Calculated properties

## F at the Σ3 (112)[1-10] symmetric tilt grain boundary in bcc Mo, one solute atom per 0.73 nm²
r2SCAN results
remark: not checked against measurements
solute segregation energy at the fracture surface, lowest-energy site of both surfaces, relative to a substitutional site in bulk Mo (negative means attraction to the surface): -5.96 eV

## Ag-segregated Mo(001)/TiN(001) coincidence interface, one solute atom per 0.79 nm², matched at 8:9 surface cells, rotated by 45°, TiN strained by -0.7% and -0.7%
r2SCAN results
remark: not checked against measurements; an idealized interface, with no sites tried inside the TiN
E_seg,FS (solute, bulk Mo substitutional site to TiN fracture surface, negative if bound): -0.47 eV